DFT results

Task: estimate the DFT-r2SCAN result for TlMnUS3 (Cmcm).
Answer: volume 25.6 Å³/atom

Q: What does r²SCAN+U give for Ba3BiFe2O8 (P-3m1)?
A: The magnetic moment is 0.00 μB/atom.

Task: estimate the DFT-r2SCAN result for AlNiRuY2 (Imm2).
Answer: states at the Fermi level per eV per atom of its element (Y 4d) 0.55, states at the Fermi level per eV per atom of its element (Ni 3d) 0.38, states at the Fermi level per eV per atom of its element (Ru 4d) 0.58 and states at the Fermi level per eV per atom of its element (Al 3p) 0.51

Q: What does DFT-r2SCAN give for Sn3Zr (Cmcm)?
A: The plasma frequency is 3.51 eV, the rms Fermi velocity is 5.74 ×10⁵ m/s, the resistivity times mean free path is 24.8 ×10⁻¹⁶ Ω m², the lowest plasma frequency is 2.31 eV, the highest plasma frequency is 4.12 eV and the resistivity times mean free path along best axis is 18.9 ×10⁻¹⁶ Ω m².

Task: estimate the DFT-r2SCAN result for Ge6La2Zn (Cmce).
Answer: field gradient Vzz (La) -3.99 ×10²¹ V/m², field gradient's asymmetry (La) 0.57, quadrupole coupling size (La) 19.9 MHz, highest NQR line (La) 4.11 MHz, field gradient Vzz (Zn) 2.85 ×10²¹ V/m² and field gradient's asymmetry (Zn) 0.82

Task: estimate the DFT-r2SCAN result for Mo2PdRh9 (P4/mmm).
Answer: volume 14.1 Å³/atom

Task: estimate the DFT-r2SCAN result for As2Cu5Sr (Immm).
Answer: absorption of a small sphere in water (400 to 700 nm) 16 μm²/μm³ and absorption of a small sphere in water (700 to 1350 nm) 12 μm²/μm³

Task: estimate the DFT-r2SCAN result for Ag2Al7Sr3 (R-3m).
Answer: absorption of a small sphere in water (400 to 700 nm) 17 μm²/μm³ and absorption of a small sphere in water (700 to 1350 nm) 5.3 μm²/μm³